With PET-OMat-S (machine-learned potential), we obtain for CaPdIn5 (space group P4/mmm) a formation energy from the elements of -0.38 eV/atom.
With SCAN, we obtain for W₄SeS₃Te₄ (space group Cm, No. 8) (remark: doubtful: it includes the strain energy of another functional's geometry) a formation energy from the elements of -0.37 eV/atom.
Calculations on Ti3Zn2Al (space group Cmmm) with r²SCAN+D3(BJ) yield a formation energy from the elements of -0.31 eV/atom.
Calculations on Ru₂Si₃ (ruthenium sesquisilicide) (space group I4/mmm, No. 139) with SevenNet-l3i5 (machine-learned potential) yield a formation energy from the elements of -0.48 eV/atom.
With DFT (PBEsol), we obtain for YInSe2 (space group R3m) a formation energy from the elements of -1.27 eV/atom.
With DFT-LDA, we obtain for Ba₄Pd₂CuAuP₄ (space group Imm2, No. 44) (remark: doubtful: it includes the strain energy of another functional's geometry) a formation energy from the elements of -0.92 eV/atom.
With r²SCAN+SOC, we obtain for VRuRhPt (space group Pmmm, No. 47) a formation energy from the elements of -0.41 eV/atom.
With PET-OMAD-S (machine-learned potential), we obtain for Mg₂AgAlS₄ (space group I4̄2m, No. 121) a formation energy from the elements of -1.10 eV/atom.